Calculated properties

When Nb4Au (space group No. 12) is calculated with r²SCAN, the Au-site bond length averaged over the 14 nearest neighbours is 3.056 Å.